DFT results

## CsPaO3 (space group Pm-3m), (210) surface
r2SCAN meta-GGA results
γ_surf: 0.89 J m-2